DFT results

formula  case  functional  remark  result
an isolated pair of neutral Al and Kr atoms  lowest electronic state found, classical scattering by the repulsive part of the potential, Al striking Kr at rest, by laboratory energy  scalar-relativistic r²SCAN  not checked against measurements  nuclear stopping cross-section Sn(E) at E = 132 eV 185 eV Å²; nuclear stopping cross-section Sn(E) at E = 397 eV 300 eV Å²; nuclear stopping cross-section Sn(E) at E = 1322 eV 487 eV Å²; nuclear stopping cross-section Sn(E) at E = 3966 eV 667 eV Å²
an isolated pair of neutral Fe and Ag atoms  lowest electronic state found, classical scattering by the repulsive part of the potential, Ag striking Fe at rest, by laboratory energy  scalar-relativistic r²SCAN  not checked against measurements  nuclear stopping cross-section Sn(E) at E = 293 eV 537 eV Å²; nuclear stopping cross-section Sn(E) at E = 879 eV 996 eV Å²; nuclear stopping cross-section Sn(E) at E = 2932 eV 1840 eV Å²; nuclear stopping cross-section Sn(E) at E = 8795 eV 2980 eV Å²
free pair of neutral chromium and niobium atoms  lowest electronic state found, classical scattering by the repulsive part of the potential, Cr striking Nb at rest, by laboratory energy  scalar-relativistic r²SCAN  not checked against measurements  nuclear stopping cross-section Sn(E) at E = 156 eV 253 eV Å²; nuclear stopping cross-section Sn(E) at E = 468 eV 501 eV Å²; nuclear stopping cross-section Sn(E) at E = 1560 eV 958 eV Å²; nuclear stopping cross-section Sn(E) at E = 4679 eV 1470 eV Å²
free pair of neutral vanadium and manganese atoms  lowest electronic state found, classical scattering by the repulsive part of the potential, Mn striking V at rest, by laboratory energy  scalar-relativistic r²SCAN  not checked against measurements  nuclear stopping cross-section Sn(E) at E = 208 eV 285 eV Å²; nuclear stopping cross-section Sn(E) at E = 624 eV 545 eV Å²; nuclear stopping cross-section Sn(E) at E = 2078 eV 1020 eV Å²; nuclear stopping cross-section Sn(E) at E = 6235 eV 1550 eV Å²
free pair of neutral barium and tantalum atoms  lowest electronic state found, classical scattering by the repulsive part of the potential, Ta striking Ba at rest, by laboratory energy  scalar-relativistic r²SCAN  not checked against measurements  nuclear stopping cross-section Sn(E) at E = 232 eV 658 eV Å²; nuclear stopping cross-section Sn(E) at E = 695 eV 1280 eV Å²; nuclear stopping cross-section Sn(E) at E = 2318 eV 2440 eV Å²; nuclear stopping cross-section Sn(E) at E = 6953 eV 4130 eV Å²
an isolated pair of neutral O and Zn atoms  lowest electronic state found, classical scattering by the repulsive part of the potential, Zn striking O at rest, by laboratory energy  scalar-relativistic r²SCAN  not checked against measurements  nuclear stopping cross-section Sn(E) at E = 509 eV 358 eV Å²; nuclear stopping cross-section Sn(E) at E = 1526 eV 612 eV Å²; nuclear stopping cross-section Sn(E) at E = 5087 eV 992 eV Å²; nuclear stopping cross-section Sn(E) at E = 15260 eV 1340 eV Å²
free pair of neutral potassium and bismuth atoms  lowest electronic state found, classical scattering by the repulsive part of the potential, Bi striking K at rest, by laboratory energy  scalar-relativistic r²SCAN  not checked against measurements  nuclear stopping cross-section Sn(E) at E = 634 eV 869 eV Å²; nuclear stopping cross-section Sn(E) at E = 1903 eV 1560 eV Å²; nuclear stopping cross-section Sn(E) at E = 6345 eV 2730 eV Å²; nuclear stopping cross-section Sn(E) at E = 19035 eV 4200 eV Å²
an isolated pair of neutral Na and Fe atoms  lowest electronic state found, classical scattering by the repulsive part of the potential, Na striking Fe at rest, by laboratory energy  scalar-relativistic r²SCAN  not checked against measurements  nuclear stopping cross-section Sn(E) at E = 141 eV 160 eV Å²; nuclear stopping cross-section Sn(E) at E = 424 eV 266 eV Å²; nuclear stopping cross-section Sn(E) at E = 1412 eV 411 eV Å²; nuclear stopping cross-section Sn(E) at E = 4235 eV 568 eV Å²
an isolated pair of neutral S and I atoms  lowest electronic state found, classical scattering by the repulsive part of the potential, S striking I at rest, by laboratory energy  scalar-relativistic r²SCAN  not checked against measurements  nuclear stopping cross-section Sn(E) at E = 125 eV 186 eV Å²; nuclear stopping cross-section Sn(E) at E = 376 eV 328 eV Å²; nuclear stopping cross-section Sn(E) at E = 1253 eV 549 eV Å²; nuclear stopping cross-section Sn(E) at E = 3758 eV 787 eV Å²
free pair of neutral barium and platinum atoms  lowest electronic state found, classical scattering by the repulsive part of the potential, Pt striking Ba at rest, by laboratory energy  scalar-relativistic r²SCAN  not checked against measurements  nuclear stopping cross-section Sn(E) at E = 242 eV 657 eV Å²; nuclear stopping cross-section Sn(E) at E = 726 eV 1340 eV Å²; nuclear stopping cross-section Sn(E) at E = 2421 eV 2670 eV Å²; nuclear stopping cross-section Sn(E) at E = 7262 eV 4500 eV Å²
free pair of neutral yttrium and xenon atoms  lowest electronic state found, classical scattering by the repulsive part of the potential, Y striking Xe at rest, by laboratory energy  scalar-relativistic r²SCAN  not checked against measurements  nuclear stopping cross-section Sn(E) at E = 168 eV 491 eV Å²; nuclear stopping cross-section Sn(E) at E = 503 eV 881 eV Å²; nuclear stopping cross-section Sn(E) at E = 1677 eV 1550 eV Å²; nuclear stopping cross-section Sn(E) at E = 5031 eV 2470 eV Å²
free pair of neutral phosphorus and iodine atoms  lowest electronic state found, classical scattering by the repulsive part of the potential, P striking I at rest, by laboratory energy  scalar-relativistic r²SCAN  not checked against measurements  nuclear stopping cross-section Sn(E) at E = 124 eV 177 eV Å²; nuclear stopping cross-section Sn(E) at E = 373 eV 309 eV Å²; nuclear stopping cross-section Sn(E) at E = 1244 eV 519 eV Å²; nuclear stopping cross-section Sn(E) at E = 3732 eV 738 eV Å²
free pair of neutral nitrogen and iridium atoms  lowest electronic state found, classical scattering by the repulsive part of the potential, N striking Ir at rest, by laboratory energy  scalar-relativistic r²SCAN  not checked against measurements  nuclear stopping cross-section Sn(E) at E = 107 eV 35.5 eV Å²; nuclear stopping cross-section Sn(E) at E = 322 eV 68.2 eV Å²; nuclear stopping cross-section Sn(E) at E = 1073 eV 120 eV Å²; nuclear stopping cross-section Sn(E) at E = 3219 eV 172 eV Å²
an isolated pair of neutral Cl and Lu atoms  lowest electronic state found, classical scattering by the repulsive part of the potential, Cl striking Lu at rest, by laboratory energy  scalar-relativistic r²SCAN  not checked against measurements  nuclear stopping cross-section Sn(E) at E = 120 eV 139 eV Å²; nuclear stopping cross-section Sn(E) at E = 361 eV 254 eV Å²; nuclear stopping cross-section Sn(E) at E = 1203 eV 447 eV Å²; nuclear stopping cross-section Sn(E) at E = 3608 eV 695 eV Å²
free pair of neutral lithium and silver atoms  lowest electronic state found, classical scattering by the repulsive part of the potential, Ag striking Li at rest, by laboratory energy  scalar-relativistic r²SCAN  not checked against measurements  nuclear stopping cross-section Sn(E) at E = 1654 eV 379 eV Å²; nuclear stopping cross-section Sn(E) at E = 4963 eV 592 eV Å²; nuclear stopping cross-section Sn(E) at E = 16543 eV 856 eV Å²; nuclear stopping cross-section Sn(E) at E = 49629 eV 1030 eV Å²
free pair of neutral lithium and iridium atoms  lowest electronic state found, classical scattering by the repulsive part of the potential, Li striking Ir at rest, by laboratory energy  scalar-relativistic r²SCAN  not checked against measurements  nuclear stopping cross-section Sn(E) at E = 104 eV 14.3 eV Å²; nuclear stopping cross-section Sn(E) at E = 311 eV 23.8 eV Å²; nuclear stopping cross-section Sn(E) at E = 1036 eV 36.7 eV Å²; nuclear stopping cross-section Sn(E) at E = 3108 eV 46.8 eV Å²
free pair of neutral zinc and mercury atoms  lowest electronic state found, classical scattering by the repulsive part of the potential, Hg striking Zn at rest, by laboratory energy  scalar-relativistic r²SCAN  not checked against measurements  nuclear stopping cross-section Sn(E) at E = 407 eV 721 eV Å²; nuclear stopping cross-section Sn(E) at E = 1220 eV 1390 eV Å²; nuclear stopping cross-section Sn(E) at E = 4068 eV 2590 eV Å²; nuclear stopping cross-section Sn(E) at E = 12204 eV 4330 eV Å²
an isolated pair of neutral Y and Bi atoms  lowest electronic state found, classical scattering by the repulsive part of the potential, Bi striking Y at rest, by laboratory energy  scalar-relativistic r²SCAN  not checked against measurements  nuclear stopping cross-section Sn(E) at E = 335 eV 837 eV Å²; nuclear stopping cross-section Sn(E) at E = 1005 eV 1570 eV Å²; nuclear stopping cross-section Sn(E) at E = 3351 eV 2930 eV Å²; nuclear stopping cross-section Sn(E) at E = 10052 eV 4820 eV Å²
free pair of neutral arsenic and lutetium atoms  lowest electronic state found, classical scattering by the repulsive part of the potential, Lu striking As at rest, by laboratory energy  scalar-relativistic r²SCAN  not checked against measurements  nuclear stopping cross-section Sn(E) at E = 334 eV 648 eV Å²; nuclear stopping cross-section Sn(E) at E = 1001 eV 1240 eV Å²; nuclear stopping cross-section Sn(E) at E = 3335 eV 2340 eV Å²; nuclear stopping cross-section Sn(E) at E = 10006 eV 3930 eV Å²
free pair of neutral boron and technetium atoms  lowest electronic state found, classical scattering by the repulsive part of the potential, B striking Tc at rest, by laboratory energy  scalar-relativistic r²SCAN  not checked against measurements  nuclear stopping cross-section Sn(E) at E = 111 eV 45.9 eV Å²; nuclear stopping cross-section Sn(E) at E = 333 eV 79.5 eV Å²; nuclear stopping cross-section Sn(E) at E = 1110 eV 121 eV Å²; nuclear stopping cross-section Sn(E) at E = 3331 eV 157 eV Å²
free pair of neutral boron and cesium atoms  lowest electronic state found, classical scattering by the repulsive part of the potential, B striking Cs at rest, by laboratory energy  scalar-relativistic r²SCAN  not checked against measurements  nuclear stopping cross-section Sn(E) at E = 108 eV 46.7 eV Å²; nuclear stopping cross-section Sn(E) at E = 324 eV 74.4 eV Å²
free pair of neutral strontium and hafnium atoms  lowest electronic state found, classical scattering by the repulsive part of the potential, Hf striking Sr at rest, by laboratory energy  scalar-relativistic r²SCAN  not checked against measurements  nuclear stopping cross-section Sn(E) at E = 304 eV 682 eV Å²; nuclear stopping cross-section Sn(E) at E = 911 eV 1300 eV Å²; nuclear stopping cross-section Sn(E) at E = 3037 eV 2430 eV Å²; nuclear stopping cross-section Sn(E) at E = 9111 eV 4050 eV Å²
free pair of neutral chlorine and xenon atoms  lowest electronic state found, classical scattering by the repulsive part of the potential, Xe striking Cl at rest, by laboratory energy  scalar-relativistic r²SCAN  not checked against measurements  nuclear stopping cross-section Sn(E) at E = 470 eV 772 eV Å²; nuclear stopping cross-section Sn(E) at E = 1411 eV 1360 eV Å²; nuclear stopping cross-section Sn(E) at E = 4704 eV 2220 eV Å²; nuclear stopping cross-section Sn(E) at E = 14111 eV 3200 eV Å²
an isolated pair of neutral He and Mg atoms  lowest electronic state found, classical scattering by the repulsive part of the potential, Mg striking He at rest, by laboratory energy  scalar-relativistic r²SCAN  not checked against measurements  nuclear stopping cross-section Sn(E) at E = 707 eV 185 eV Å²; nuclear stopping cross-section Sn(E) at E = 2122 eV 210 eV Å²; nuclear stopping cross-section Sn(E) at E = 7072 eV 210 eV Å²; nuclear stopping cross-section Sn(E) at E = 21217 eV 179 eV Å²